tetragonal Ti2GeO6 (space group I41/amd) was studied in r²SCAN, where its net spin moment equals 0.00 μ_B/atom.